Q: What does r2SCAN meta-GGA give for the Mg-Pd-Ag compound MgPd2Ag (space group P4/mmm)?
A: The reflectance (450 nm) is 55 %, the reflectance (550 nm) is 59 %, the reflectance (633 nm) is 58 % and the reflectance (650 nm) is 58 %.

Q: What does r2SCAN meta-GGA give for Y3Sc (space group P-6m2)?
A: The reflectance (450 nm) is 54 %, the reflectance (550 nm) is 55 %, the reflectance (633 nm) is 54 % and the reflectance (650 nm) is 53 %.

Q: What does r2SCAN meta-GGA give for the Sr-Pd-Pt compound SrPd4Pt (space group Cmmm)?
A: The reflectance (450 nm) is 59 %, the reflectance (550 nm) is 61 %, the reflectance (633 nm) is 63 % and the reflectance (650 nm) is 63 %.

Q: What does r2SCAN meta-GGA give for the Ca-Y-Pt compound Ca5YPt6 (space group Cmmm)?
A: The reflectance (450 nm) is 57 %, the reflectance (550 nm) is 70 %, the reflectance (633 nm) is 76 % and the reflectance (650 nm) is 77 %.

Task: estimate the r2SCAN meta-GGA result for Zr6Pt7Al16 (space group Fm-3m).
Answer: reflectance (450 nm) 49 %, reflectance (550 nm) 51 %, reflectance (633 nm) 48 % and reflectance (650 nm) 49 %

Q: What does r2SCAN meta-GGA give for AsCTiV (space group P-3m1)?
A: The reflectance (450 nm) is 41 %, the reflectance (550 nm) is 49 %, the reflectance (633 nm) is 53 % and the reflectance (650 nm) is 54 %.

Q: What does r2SCAN meta-GGA give for the niobium telluride Nb5Te (space group Cmmm)?
A: The reflectance (450 nm) is 55 %, the reflectance (550 nm) is 56 %, the reflectance (633 nm) is 60 % and the reflectance (650 nm) is 61 %.

Q: What does r2SCAN+rVV10 give for the silver magnesium indium selenide AgMgIn4Se8 (space group R3m)?
A: The reflectance (450 nm) is 25 %, the reflectance (550 nm) is 23 %, the reflectance (633 nm) is 22 % and the reflectance (650 nm) is 22 %.

Task: estimate the r2SCAN+rVV10 result for the tin selenide Sn2Se3 (space group R-3c).
Answer: reflectance (450 nm) 40 %, reflectance (550 nm) 40 %, reflectance (633 nm) 37 % and reflectance (650 nm) 37 %

Q: What does r2SCAN meta-GGA give for the titanium niobium germanide TiNbGe (space group I4/mmm)?
A: The reflectance (450 nm) is 44 %, the reflectance (550 nm) is 54 %, the reflectance (633 nm) is 59 % and the reflectance (650 nm) is 60 %.

Q: What does r2SCAN+rVV10 give for AsGeS2Th4 (space group P2/m)?
A: The reflectance (450 nm) is 27 %, the reflectance (550 nm) is 34 %, the reflectance (633 nm) is 37 % and the reflectance (650 nm) is 38 %.

Task: estimate the r2SCAN meta-GGA result for the Sc-Mg-Ag compound ScMg2Ag2 (space group Cmmm).
Answer: reflectance (450 nm) 61 %, reflectance (550 nm) 58 %, reflectance (633 nm) 56 % and reflectance (650 nm) 56 %